Q: What does HSE06 hybrid DFT give for the V(N)–Sn(Ga) complex in gallium mononitride (GaN)?
A: The Eb (p-type limit, EF = Ev, positive if bound) is -0.54 eV, the Eb (EF = Ev + Eg/2, positive if bound) is 0.31 eV, the Eb (n-type limit, EF = Ec, positive if bound) is 1.54 eV and the Eb (neutral pair from neutral constituents, positive if bound) is 1.54 eV.

Q: What does r2SCAN+rVV10 with HSE06 band edges give for the point defect V(Sb) in AgBaSb [P6₃/mmc, no. 194] (at the allowed chemical potentials that minimize its formation energy)?
A: The defect formation energy with EF halfway between the VBM and CBM is 1.63 eV.

Task: estimate the r2SCAN with HSE06 band edges result for CuGaO₃SSr₂ [P4/nmm, no. 129].
Answer: p-type Fermi-level pinning energy relative to the valence band maximum -0.36 eV and n-type doping limit (E_CBM − EF) 1.10 eV

Q: What does r2SCAN meta-GGA give for the V(O)–C(O) complex in beta-gallium sesquioxide (remark: C_O–v_O(+6) may not be converged; the host may rearrange around C_O–v_O(+6))?
A: The metastable E(6+/5+) - E_VBM is 0.71 eV.

Q: What does r2SCAN meta-GGA give for the neutral point defect V(Fe) in stannite-type Cu₂FeGeS₄ (Fe-rich chemical potentials)?
A: The formation energy before relaxation is 1.77 eV and the net magnetic moment change Δμ is 3.8 μ_B.

Q: What does r2SCAN+U give for La2NiIrO6 [P21/c]?
A: The convex hull distance ΔE_hull is 0.0 meV atom⁻¹, the mass per unit volume is 8.34 g/cc and the formation energy with SOC is -2.503 eV per atom.

Task: estimate the r2SCAN meta-GGA result for the Ba₃CaO₆Ru(011̄2) surface [R3̄c, no. 167] (O termination above BaCa and, on the other side, O termination above Ba).
Answer: average surface energy 1.03 J/m^2 and mean direction-averaged surface stress (tensile positive) 0.5 N/m

Task: estimate the r2SCAN with HSE06 band edges result for Al on Si's site in Bi2Si3O9 [P63/m] (remark: further charges may be stable).
Answer: emission bandwidth at room temperature for electron capture by a center of charge 0 0.71 eV

Q: What does r2SCAN+rVV10 with HSE06 band edges give for the point defect F(Se) in As₂S₂Se [P2₁/c, no. 14] (at the allowed chemical potentials that minimize its formation energy)?
A: The defect formation energy with EF halfway between the VBM and CBM is 1.10 eV.

Q: What does r2SCAN meta-GGA give for a neutral Bi vacancy in Bi2Ga4O9 [Pbam] (Bi-rich)?
A: The defect formation enthalpy ΔHf is 6.61 eV.

Task: estimate the r2SCAN meta-GGA result for the S₃Ta₂(102̄) surface [P2₁/m, no. 11] (S termination above Ta (out of TaS) and S).
Answer: work function Φ 4.90 eV

Task: estimate the r2SCAN+rVV10 with HSE06 band edges result for the point defect Li(Zn) in In₂SeTe₃Zn [P1, no. 1] (at the allowed chemical potentials that minimize its formation energy).
Answer: formation energy at the VBM for charge state 0 1.09 eV and formation energy at the VBM for charge state -1 1.14 eV